Formula, Symmetry, Case, Theory, Remark, Result
ordered GaTe₀.₁₂₅Se₀.₅S₀.₃₇₅, P3m1, pressure: 2 GPa, SevenNet-0+D3(BJ) (machine-learned potential), -, average volume per atom 22.5 Å³ per atom
YNi₂Sb, P6₃/mmc, -, DFT-r2SCAN, -, average volume per atom 17.5 Å³ per atom
ordered Pb₂Bi₂Se₂.₅Te₂.₅, Pm, (001) in-plane biaxial strain of +0.8%, r2SCAN+rVV10, -, strain energy per atom 0.879 meV atom⁻¹; mean in-plane stress σ_∥ (positive = tensile) 0.568 GPa
TaRuP, Pnma, -, DFT-PBEsol, -, average volume per atom 13.8 Å³ per atom
TiMoMn₄, F4̄3m, (001) in-plane biaxial strain of +1.6%, DFT-r2SCAN, -, average volume per atom 12.4 Å³ per atom
InGaAl₂BP₅, Cm, -, DFT-r2SCAN, -, hole effective mass (harmonic mean over directions) 0.413 m0
Mg₄AuCu₂Ga, R3̄m, -, DFT (LDA), doubtful: it includes the strain energy of another functional's geometry, formation enthalpy -0.23 eV per atom
Mg₆TiSe₈, Fm3̄m, -, DFT-r2SCAN, -, formation enthalpy -1.41 eV per atom
C₁₄H₁₄Cl₂N₂OZn, P1̄, pressure: 1 GPa, HSE06+D3(BJ), doubtful: the cell isn't fully relaxed, theoretical lowest direct band-gap energy E_dir 2.698 eV; hole effective mass (harmonic mean over directions) 1.774 m0
Pt2AgAuGa4, Pm, +2% biaxial strain in the (010) plane, DFT-PBEsol, -, average volume per atom 16.5 Å³ per atom
MnCo₄Al₂Cd, Pmmm, in the MnCo₄Al₂In lattice, PBEsol+DMFT, -, max. long-lived d moment (PM state) 3.235 μB; maximum equal-time d-shell moment 3.462 μB
Mg₆Si₂NF, Fm3̄m, (111) in-plane biaxial strain of +0.8%, TPSS, -, strain energy per atom 0.849 meV atom⁻¹; mean in-plane stress σ_∥ (positive = tensile) 1.161 GPa
As₂O₂Se, I4/mmm, -, MACE-MPA-0 (machine-learned potential), -, formation enthalpy -0.55 eV per atom
hexabromodisilane, R3̄, -, rev-vdW-DF2, -, elastic stiffness c13 2.25 GPa; elastic stiffness c33 20.09 GPa; elastic stiffness c44 2.71 GPa; VRH Poisson's ratio 0.254
SnHg3Se2Te2, Cmm2, -, B1WC, -, theoretical lowest direct band-gap energy E_dir 1.038 eV
TiVFeCo, F4̄3m, (001) in-plane biaxial strain of -1.6%, DFT-r2SCAN, -, ρ 7.171 g/cm^3; avg. NN distance r_NN 2.524 Å; minimum distance from V to its nearest neighbors 2.524 Å; distance from vanadium to the furthest atom in its first coordination sphere 2.524 Å; (001) out-of-plane strain 1.119 %